| crystal | space group | theory | remark | photon energy hν at the 1 per micron onset of direct absorption [eV] | theoretical offset of the absorption onset above the band gap [eV] | photon energy hν at the 10 per micron onset of direct absorption [eV] | direct absorption coefficient at 589 nm [per μm] | ideal PCE at 0.5 μm absorber thickness (direct transitions only) [%] |
|---|---|---|---|---|---|---|---|---|
| Sr2HfCl8 | C2/m, No. 12 | r2SCAN+rVV10 shifted to the HSE06 gap | - | 5.30 | 0.19 | 5.44 | 0.00 | 0.0 |
| Na3MoF6 | P21/c, No. 14 | r2SCAN+U shifted to the HSE06 gap | - | 7.84 | 3.39 | 8.36 | 0.00 | 0.0 |
| Ca7H12I2 | P-6, No. 174 | r2SCAN shifted to the HSE06 gap | - | 4.59 | 0.40 | 4.82 | 0.00 | 0.0 |
| Tl2ZrCl5F | I4mm, No. 107 | r2SCAN+rVV10 shifted to the HSE06 gap | - | 4.82 | 0.50 | 5.08 | 0.00 | 0.0 |
| NaRhGeO4 | Imma, No. 74 | r2SCAN shifted to the HSE06 gap | - | 3.80 | 0.37 | 3.92 | 0.00 | 0.3 |
| K2PtF6 | P-3m1 | r2SCAN shifted to the HSE06 gap | - | 5.11 | 0.26 | 7.27 | 0.00 | 0.0 |
| Li2PmYS4 | P2/m, No. 10 | r2SCAN shifted to the HSE06 gap | 4f levels left out | 3.64 | 0.90 | 3.73 | 0.00 | 1.2 |
| KNaGeO3 | Pna21 | r2SCAN shifted to the HSE06 gap | - | 5.35 | 0.34 | 6.13 | 0.00 | 0.0 |
| C7H10N2O | Pca21 | r2SCAN+rVV10 shifted to the HSE06 gap | - | 4.03 | 0.07 | 4.25 | 0.00 | 0.0 |
| C3H10N9NaO5 | Pc, No. 7 | r2SCAN+rVV10 shifted to the HSE06 gap | - | 4.18 | 0.11 | 4.18 | 0.00 | 0.0 |
| C7H6ClN3 | P21/c, No. 14 | r2SCAN+rVV10 shifted to the HSE06 gap | - | 4.26 | 0.42 | 4.34 | 0.00 | 0.0 |
| Cs2KRh(CN)6 | P21/c, No. 14 | r2SCAN shifted to the HSE06 gap | - | 7.21 | 0.05 | 7.85 | 0.00 | 0.0 |
| ordered Rb2AuI0.5Br0.5 | P2/m, No. 10 | r2SCAN+rVV10 shifted to the HSE06 gap | - | 3.47 | 0.08 | 3.66 | 0.00 | 1.4 |
| hexagonal FeInO3 | - | r2SCAN+U shifted to the HSE06 gap | - | 3.17 | 0.10 | 4.12 | 0.00 | 2.9 |
| Rb2ReBr2Cl4 | I4/mmm, No. 139 | r2SCAN+rVV10 shifted to the HSE06 gap | - | 3.18 | 0.27 | 3.23 | 0.00 | 1.5 |
| RbEu2I5 | P21/c, No. 14 | r2SCAN+rVV10 shifted to the HSE06 gap | - | 3.68 | 0.16 | 4.06 | 0.00 | 0.7 |